Q: What does r²SCAN+SOC give for the (001) surface of AlBiS2 (P2/c) (11.8 Å film)?
A: The density of states within about 0.2 eV of the Fermi level is 0.195 states/eV per atom.

Q: What does DFT-r2SCAN give for TaVCrC₂ (R3m)?
A: The density of states within about 0.2 eV of the Fermi level is 0.692 states/eV per atom, the shear modulus (Hill average) is 131.9 GPa, the Young's modulus (Hill average) is 340.3 GPa, the elastic constant C11 is 478.3 GPa, the elastic constant C12 is 132.7 GPa and the elastic constant C13 is 190.3 GPa.

Task: estimate the HISS result for Mg₅TiIr₆(001) surface (Immm) (19.5 Å thin film).
Answer: density of states within about 0.2 eV of the Fermi level 0.280 states/eV per atom

Task: estimate the DFT-r2SCAN result for Sc₂CuGa₂(100) surface (P4/mbm) (9.7 Å thin film).
Answer: density of states within about 0.2 eV of the Fermi level 0.720 states/eV per atom